DFT results

## Mo₂WTiSi₄ (space group Pmm2)
PBEsol results
density of states within about 0.2 eV of the Fermi level: 0.471 states/eV per atom
shear modulus (Hill average): 78.12 GPa
Young's modulus (Hill average): 207.1 GPa
Poisson's ratio (Hill average): 0.326
longitudinal speed of sound in a polycrystal: 6.265 km/s
transverse speed of sound in a polycrystal: 3.187 km/s

## PdNi₂InSb (space group P3m1), under 5 GPa pressure
PBEsol results
density of states within about 0.2 eV of the Fermi level: 0.507 states/eV per atom

## SnCGeSi₅ (space group Pmm2), strained +4.5% in shear between [001] and [010]
PBEsol results
density of states within about 0.2 eV of the Fermi level: 0.094 states/eV per atom
energy relative to the unstrained cell: 7.642 meV/atom
shear stress: 2.870 GPa

## fluorite-type CoSi2 (space group Fm-3m), -1% biaxial strain in the (001) plane
r2SCAN results
density of states within about 0.2 eV of the Fermi level: 0.323 states/eV per atom
mean Fermi velocity: 7.820 10⁵ m/s
Drude plasma energy (mean over directions): 6.586 eV
Drude plasma energy (in the basal plane): 6.543 eV
Drude plasma energy (along c): 6.672 eV
resistivity times mean free path, ρλ (mean over directions): 9.303 10⁻¹⁶ Ω m²
lab value: unstrained CoSi2 (Fm-3m): plasma energy = 5.8 eV (optical)

## Ti₃Bi (space group Pm-3n)
SCAN+rVV10 results
density of states within about 0.2 eV of the Fermi level: 1.671 states/eV per atom

## NbPt₃ (space group P6₃/mmc)
OFR2 results
density of states within about 0.2 eV of the Fermi level: 0.624 states/eV per atom

## CaAlF6 (space group Fm-3m), +0.75% uniaxial strain along [111]
vdW-DF-cx results
density of states within about 0.2 eV of the Fermi level: 1.419 states/eV per atom
energy relative to the unstrained cell: 0.055 meV/atom
uniaxial stress, positive in tension: 0.132 GPa

## LaHfC (space group Pmmn)
SG4 results
density of states within about 0.2 eV of the Fermi level: 0.870 states/eV per atom

## Cu₂Tl₂STe₃ (space group C2)
vdW-DF-cx results
density of states within about 0.2 eV of the Fermi level: 0.133 states/eV per atom

## Ta₄W (space group R-3m), -3% uniaxial deformation along [11-20]
SOGGA results
density of states within about 0.2 eV of the Fermi level: 1.042 states/eV per atom
uniaxial stress, positive in tension: -6.402 GPa

## Cd2InN (space group R-3m), on the lattice of Mg2InN
HSE06 results
density of states within about 0.2 eV of the Fermi level: 0.319 states/eV per atom
mean Fermi velocity: 5.391 10⁵ m/s

## Au₂ZnGeTe₄ (space group I-42m)
vdW-DF2 results
density of states within about 0.2 eV of the Fermi level: 0.485 states/eV per atom

## MoNi4 (space group I4/m)
revTPSS results
density of states within about 0.2 eV of the Fermi level: 1.033 states/eV per atom

## Mo2Al (space group P-3m1)
HSE06 results
density of states within about 0.2 eV of the Fermi level: 0.379 states/eV per atom
mean Fermi velocity: 7.314 10⁵ m/s
shear modulus (Hill average): 103.2 GPa
Young's modulus (Hill average): 268.5 GPa
elastic constant C11: 399.3 GPa
elastic constant C12: 178.6 GPa

## V₆AlGe (space group Pm-3)
r²SCAN+rVV10 results
density of states within about 0.2 eV of the Fermi level: 1.179 states/eV per atom
spin polarisation near the Fermi level: -24.26 %
largest spin moment on one atom: 0.333 μB

## Li₂In (space group I4/mmm)
rSCAN results
density of states within about 0.2 eV of the Fermi level: 0.235 states/eV per atom
mean Fermi velocity: 10.86 10⁵ m/s